beta-Ni(OH)$_{2}$ was studied in r²SCAN, where its net spin moment equals 0.0 μB per atom.
Within r²SCAN, MoCl3 in Pmmn is found to have a net spin moment of 0.0 μB per atom.